At the DD-PBE0 on HSE06 geometries level, a defect pair of a C-for-N substitution and a Mg-for-Al substitution in w-aluminium nitride (charge -1, spin 1/2, about C3v symmetry, nucleus: N with 4 Al at 1.88 to 1.92 Å, 2.94 Å from the atom with the most spin, mean of 3 alike) shows an isotropic part of the nitrogen-14 hyperfine tensor of 6.76 MHz, a nitrogen-14 anisotropic hyperfine parameter (A∥ − a)/2 of 2.15 MHz, a C_Q(¹⁴N) of 0.12 MHz and a Voronoi atomic spin population ρ of 0.039 electrons.

At the DD-PBE0 on HSE06 geometries level, a Pt-for-Ga substitution in wurtzite gallium mononitride (space group P63mc) (charge +2, spin 1/2, about Cs symmetry, nucleus: N with 3 Ga at 1.97 to 2.02 Å and 1 Pt at 1.98 Å, 1.98 Å from the atom with the most spin, mean of 2 alike) shows an isotropic part of the nitrogen-14 hyperfine tensor of 15.8 MHz, a nitrogen-14 anisotropic hyperfine parameter (A∥ − a)/2 of 10.4 MHz, a C_Q(¹⁴N) of 2.33 MHz and a Voronoi atomic spin population ρ of 0.189 electrons.